| Compound | Case | Method | Remark | Result |
|---|---|---|---|---|
| Si$_3$H$_8$* + Br* → SiH$_3$SiH$_2$SiH$_2$* + HBr* at the Si-terminated (110) facet of Mo$_3$Si with 7.4 Br per nm² already preadsorbed | 1.35 nm² cell | rev-vdW-DF2 | the barrier may be too high, as the path starts above the reactants' lowest state; the layer rearranges into a higher form than its reference, and a lower one may exist | TS Si···H distance (bond cleavage) 2.26 Å; H–Br distance in the transition state, forming bond 1.67 Å; magnitude of the imaginary vibrational wavenumber at the saddle point, slab kept rigid 556 cm^-1; q$_{ads}$(TS), net Bader charge -0.33 e; zero-point energy contribution to the forward activation barrier -0.10 eV |
| the reaction SiH3Cl* → SiH2Cl* + H* on Si-terminated NiSi2(111) precovered with 5.2 CH2CHCH2 per nm² | 1.15 nm² cell | rev-vdW-DF2 | the layer has a lower arrangement that the search missed; the surface itself rearranges; the layer rearranges into a higher form than its reference, and a lower one may exist; the search may have missed a lower arrangement of the layer | TS Si···H distance (bond cleavage) 1.76 Å; magnitude of the imaginary vibrational wavenumber at the saddle point, slab kept rigid 715 cm^-1; q$_{ads}$(TS), net Bader charge -0.27 e; zero-point energy contribution to the forward activation barrier -0.08 eV |
| Si$_3$H$_8$* → SiH$_3$SiH$_2$SiH$_2$* + H* on a CoSi(100) slab (Co/Si-terminated) with a preadsorbed EtCp coverage of 1.9 nm⁻² | 1.56 nm² cell | rev-vdW-DF2 | the barrier may be too low, as DFT didn't follow the whole path | TS Si···H distance (bond cleavage) 2.52 Å; magnitude of the imaginary vibrational wavenumber at the saddle point, slab kept rigid 483 cm^-1; q$_{ads}$(TS), net Bader charge -0.17 e; zero-point energy contribution to the forward activation barrier -0.09 eV |
| SiH$_2$OCH(CH$_3$)$_2$(ads) → SiHOCH(CH$_3$)$_2$(ads) + H(ads) on Ti$_5$Si$_3$(0001) with mixed Si/Ti termination | - | rev-vdW-DF2 | the program warned about an electronic state; the barrier may be too low, as DFT didn't follow the whole path | TS Si···H distance (bond cleavage) 1.80 Å; magnitude of the imaginary vibrational wavenumber at the saddle point, slab kept rigid 560 cm^-1; q$_{ads}$(TS), net Bader charge -0.97 e; zero-point energy contribution to the forward activation barrier -0.08 eV |